monoclinic In2GaP2Sb [Cm, monoclinic], (010) surface, film thickness 6.3 Å by SCAN+rVV10 (remark: doubtful: it includes the strain energy of another functional's geometry) -> γ_surf 0.71 J m⁻²
orthorhombic BaZnSe2 [Pnma, orthorhombic], (001) surface, film thickness 7.6 Å by PBEsol -> γ_surf 0.53 J m⁻²
Cu2ZnBr4 [I-42m], (101) surface, 14.9 Å film by HSE06 -> ionization potential (IP) 6.60 eV
monoclinic SnGe5Te6 [Cm, monoclinic], Sn_Te[0] (site 5 of 6), supercell size: 36 atoms, reference: pure elements by r2SCAN -> formation energy 1.40 eV
η-Mn3N2, (110) surface, film thickness 4.0 Å by PBEsol (remark: not the ground state) -> γ_surf 1.15 J m⁻²
tetragonal Sr2Au4Al3Ge [P-4m2, tetragonal], Si_Ge, 1-in-4 replacement by HSE06 -> substitutional energy 0.10 eV
Ba2NiCu [R3m] by HSE06 (remark: doubtful: it includes the strain energy of another functional's geometry) -> ΔH_f -0.02 eV/atom
Ti3Te [Pm-3n] by SOGGA -> mean density of states in a window of roughly ±0.4 eV centred on E_F 1.375 states/eV per atom
tetragonal SrGa6 [P4/mmm, tetragonal], H_i[0], simulation box of 28 atoms by r2SCAN -> largest host-atom relaxation distance 0.031 Å
tetragonal AuCu2 [I4/mmm, tetragonal], (110) surface, film thickness 6.5 Å by HISS+SOC (remark: doubtful: it includes the strain energy of another functional's geometry) -> γ_surf 1.14 J m⁻²
cubic MnZnGa4O8 [F-43m, cubic] by r2SCAN0 -> net magnetization 0.36 μB/atom
cubic TaFeCo4 [F-43m, cubic] by PBEsol -> mean density of states in a window of roughly ±0.4 eV centred on E_F 1.276 states/eV per atom, spin polarisation of the electronic states near the Fermi level -53.24 %, max. atomic spin moment m_s 2.596 Bohr magnetons
tetragonal ScCr2Ga4 [I4/mmm, tetragonal] by r2SCAN -> average volume per atom 14.7 Å^3/atom
MgCd4S2Se3 [Cm] by HSE06 -> unit-cell parameter a 7.342 Å, b-axis lattice constant 4.239 Å, c-axis lattice parameter 17.52 Å
rhombohedral MoCu5 [R32, rhombohedral] by PBEsol -> net magnetization 0.17 μB/atom
Sc3CoAl3Sn2 [P-62m], (10-10) surface, 18.0 Å film by HSE06 -> calculated E_gap 0.00 eV
hexagonal Ti2Si [P6_3/mmc, hexagonal] by HSE06 (remark: doubtful: it includes the strain energy of another functional's geometry) -> ΔH_f -0.69 eV/atom
tetragonal Hf2FeIn [P4/mmm, tetragonal], (110) surface, film thickness 6.4 Å by HISS (remark: doubtful) -> mean density of states in a window of roughly ±0.2 eV centred on E_F 0.597 states/eV per atom
LiInSi2O6 pyroxene, (001) surface, film thickness 5.1 Å by PBEsol -> CBM depth below vacuum 4.73 eV
monoclinic PtNi3Si4 [P2_1/m, monoclinic], (010) surface, film thickness 8.5 Å by r2SCAN -> mean density of states in a window of roughly ±0.2 eV centred on E_F 0.304 states/eV per atom
rhombohedral HfTi3C2N2 [R-3m, rhombohedral], V_Ti[0] (next to 3 C and 3 N), simulation box of 32 atoms by HSE06 -> mean density of states in a window of roughly ±0.4 eV centred on E_F 0.196 states/eV per atom
trigonal Rb3KNa2Bi2 [P3m1, trigonal], V_Bi[0] (site 2 of 2), supercell size: 32 atoms, reference: pure elements by optB88-vdW (remark: doubtful: it includes the strain energy of another functional's geometry) -> formation energy 2.68 eV
hexagonal HfPdAs [P-62m, hexagonal], (10-10) surface, film thickness 11.5 Å by HSE06 -> work function Φ 3.94 eV
tetragonal Mo3Ge2Si4 [I4/mmm, tetragonal], (001) surface, film thickness 11.9 Å by HSE06 -> calculated E_gap 0.00 eV